Simulation summary

With GGA-PBEsol, we obtain for TiAl3-type InPd3 (at 5 GPa) an electronic density of states near the Fermi level (within about 0.2 eV) of 0.424 states/eV per atom and an average band velocity magnitude at E_F of 6.186 10⁵ m/s.

Calculations on Si3GeS4Se4 [P1, no. 1] with GGA-PBEsol yield a static dielectric constant ε_0 of 9.0.